Calculated properties

| Compound | Symmetry | System | Theory | Remark | Result | lab value |
|---|---|---|---|---|---|---|
| Pb3S2Se | Imm2 | - | PET-OMAD-S (machine-learned potential) | doubtful; without LO-TO splitting | highest zone-center phonon 177 cm⁻¹ | - |
| KH2N | P42/ncm | - | r²SCAN | - | lattice constant a 4.984 Å; lattice constant c 8.110 Å; density 1.817 g/cm³; mean distance to the nearest neighbour 1.478 Å; shortest distance between two atoms 1.027 Å | KH2N (P21/m): density = 1.64 g/cm³ (298 K) |
| AlTi2Si3(010) slab | Amm2 | 7.2-Å-thick slab | GGA-PBE | - | density of states within about 0.2 eV of the Fermi level 0.612 states/eV per atom | - |
| 2H-SnS2 | P-3m1 | sheet, 2 layers | optB86b-vdW | - | hole mass (harmonic mean over directions) 0.448 m_e | - |
| SnSiO4(010) slab | P21212 | 4.9-Å-thick slab | WC | - | ionization energy 7.9 eV | - |
| zinc blende SiGe(110) slab | F-43m | hydrogen-terminated film, 11.8 Å thick | GGA-PBEsol | - | ionization energy 4.4 eV | - |
| GaInSb2 | - | thin (11-20)-oriented layer, thickness ≈ 9 Å, P substituted for the outermost Sb | HSE06@PBE | - | electron affinity 3.7 eV | - |
| Mn2CrTe3 | P-1 | - | GGA-PBEsol | - | density of states within about 0.4 eV of the Fermi level 0.598 states/eV per atom; spin polarisation near the Fermi level -39.09 %; largest spin moment on one atom 3.691 μB | - |
| PbMgSSe | R3m | - | PET-MAD-S 1.6 (machine-learned potential) | - | bulk modulus 58 GPa | - |
| Al3BP4 | Cm | (010) surface, 9.3 Å film | GGA-PBE | - | ionization energy 5.5 eV | - |
| AgCuCl2 | P3m1 | (11-20) surface, 7.9 Å film | PBE+D3 | doubtful: it includes the strain energy of another functional's geometry | surface energy 0.2 J/m² | - |
| In3AlSbAs3 | R3m | neutral antimony on the aluminum site, 32-atom host supercell, chemical potentials taken from the elemental phases | GGA-PBEsol | - | formation energy 1.8 eV | - |
| Cd4Te3Se | P63mc | - | GGA-PBEsol | - | energy of mixing from CdTe and CdSe in the P63mc structure 5.939 meV/atom | - |
| theta-Al2O3 | C2/m | (100) surface, 11.4 Å film | LDA | - | mean distance to the nearest neighbour 1.778 Å; distance between the film's outermost nuclei 9.531 Å; shortest distance between two atoms 1.743 Å | - |
| AlYSi(110) slab | Cmcm | 7.5-Å-thick slab | GGA-PBE | - | mean distance to the nearest neighbour 2.694 Å; distance between the film's outermost nuclei 6.752 Å; shortest distance between two atoms 2.570 Å | - |
| ZnMgO2(010) slab | Pmc21 | 5.6-Å-thick slab | GGA-PBEsol | - | mean distance to the nearest neighbour 1.891 Å; distance between the film's outermost nuclei 3.739 Å; shortest distance between two atoms 1.886 Å | - |
| Sn3CuAu2 | P-3m1 | - | r²SCAN | doubtful: it includes the strain energy of another functional's geometry | formation energy -0.1 eV per atom | - |
| Mg3As2 | P42/nmc | neutral arsenic-site vacancy (site 2 of 3), 40-atom simulation cell, Mg-rich chemical potentials | GGA-PBEsol | - | formation energy 1.6 eV | - |
| Ag2CO3 | P21/m | (001) surface, 14.8 Å film | GGA-PBEsol | - | calculated band gap 0.8 eV | bulk Ag2CO3 (monoclinic, P21/m): band gap = 2.5 eV |
| Pb2CdMgO4 | I4mm | - | LDA | doubtful: it includes the strain energy of another functional's geometry | formation energy -1.5 eV per atom | - |
| CoAl7 | P-1 | Ni substituting for Co, 1 in 4 | GGA-PBE | - | density of states within about 0.4 eV of the Fermi level 0.441 states/eV per atom | - |
| CdMgS2(11-20) slab | P3m1 | 10.2-Å-thick slab | PBE+D3 | - | electron affinity 3.8 eV | - |
| rock salt TiN(110) slab | - | 10.5-Å-thick slab | LDA | - | work function 3.2 eV | TiN (Fm-3m): work function = 3.74 eV |
| L11 CuPt(11-20) slab | - | 8.2-Å-thick slab | optB86b-vdW | doubtful: it includes the strain energy of another functional's geometry | surface energy 2.3 J/m² | - |